rhombohedral gadolinium oxyfluoride; WC; net moment 2.33 μB per atom
YScF6 (Fm-3m, #225); r2SCAN (remark: doubtful); mean electron mass 2.11 electron masses
Y2Si (R-3m, #166); r2SCAN; density of states within about 0.2 eV of the Fermi level 0.914 states/eV per atom; mean Fermi velocity 2.653 10⁵ m/s
wurtzite gallium(III) arsenide (P63mc, #186), biaxial ε_∥ = +1.5%, (11-20) plane; TPSSh; theoretical band gap 0.86 eV [observed: unstrained GaAs (cubic, F-43m): band gap 1.35 eV]
GeTe2 (germanium ditelluride) (Pbcn, #60), [100], [001] shear strain component = +6.75%; r2SCAN; energy relative to the unstrained cell 10.80 meV/atom; shear stress 1.662 GPa
HfZr2WN4 (Pmm2, #25); HSE06; theoretical band gap 0.00 eV
K6B2Sb3As (P1, #1); PBEsol; transverse speed of sound in a polycrystal 1.538 km/s; elastic Debye temperature 157.6 K
Hf2ZrTi3N6 (C2/m, #12), pressure: 6 GPa; r2SCAN; volume 10.4 Å³ per atom